Simulation summary

HSE06 on r2SCAN geometries run on amorphous Ga-Zn-O with Ga:Zn = 2:1, Ga atom (bonded to 4 O; 3.71 Å from the defect) at an O vacancy holding one H (charge +1; as H on metal; the missing O was bonded to 2 Ga and 1 Zn; nearest metals Ga at 1.8 Å, Zn at 2.1 Å, Ga at 2.7 Å, Ga at 3.6 Å and Ga at 3.6 Å) (remark: such values missed their lab check; a learned potential made the glass) finished: ⁷¹Ga C_Q = -16.1 MHz
HSE06 on r2SCAN geometries run on amorphous In2O3, O atom (bonded to 3 In; 3.37 Å from the defect) at an O vacancy (charge 0; the missing O was bonded to 4 In; nearest metals In at 2.0 Å, In at 2.1 Å, In at 2.3 Å, In at 2.8 Å and In at 3.4 Å) (remark: such values missed their lab check; a learned potential made the glass; the structure isn't a minimum in HSE06; it may ionize in a larger cell) finished: oxygen-17 quadrupolar coupling C_Q = 3.85 MHz